At the PET-OMAD-S (machine-learned potential) level, Ba7SrGe4As8 [P1] shows a bulk modulus of 36 GPa.

At the PBEsol level, Y substituting for Pd in Cu3Au-type PdCu3 (1 of 8 replaced) shows a substitution energy of 0.68 eV.

According to HSEsol, the (001) surface of PbTe2 [Pa-3] (15.3 Å film) has a calculated smallest direct gap of 1.070 eV.

At the r2SCAN level, S substituting for As (site 1 of 2) in In4P2AsSb [Amm2] (S doping level: 25%) shows a calculated gap between filled and empty levels of 0.000 eV.

At the vdW-DF2 level, Al substituting for Zn in CsRb3Zn2Sn2 [Pm] (1 of 8 replaced) (remark: doubtful: the moment doesn't fit the electron count, so bands are partly filled on this k-mesh) shows a net spin moment of the cell of 0.750 μB and a largest spin moment on one atom of 0.040 μB.

At the MACE-MPA-0 (machine-learned potential) level, Hf5MnFe4 [P4/mmm] shows a bulk modulus of 151 GPa.

At the r2SCAN+SOC level, V substituting for Ru in hcp Ru [P63/mmc] (1 in 36) (remark: doubtful: it includes the strain energy of another functional's geometry) shows a substitution energy of -0.65 eV.

At the PET-OMat-S (machine-learned potential) level, a neutral Au antisite on the U site in UAu2Al2 [Cmme] (vs. pure elements, 30 atoms/cell) (remark: not the ground state; doubtful) shows a defect formation energy of 1.13 eV.